{"formula": "In3AlGa2P3As3", "sg": "P31m", "xc": "PET-OMat-S (machine-learned potential)", "atomic volume [Å3/atom]": 25.1}
{"formula": "YGa2AlN4", "sg": "P2/m", "xc": "DFT (PBE)", "crystal density [g/cm^3]": 5.925, "mean nearest-neighbor separation [Å]": 2.081, "lattice parameter a [Å]": 5.316, "b lattice parameter [Å]": 3.184, "cell parameter along the c axis [Å]": 5.388, "conventional unit cell angle β [degrees]": 106.9}
{"formula": "In2SeS", "sg": "P63mc", "case": "sheet, 1 layer", "xc": "rVV10", "directionally averaged hole effective mass (harmonic mean) [m₀]": 3.560}
{"formula": "Si3GeSn2", "sg": "Imm2", "case": "(1 0 0) face, 4.1 Å film, hydrogen-capped", "xc": "DFT (PBEsol)", "calculated band gap [eV]": 1.21}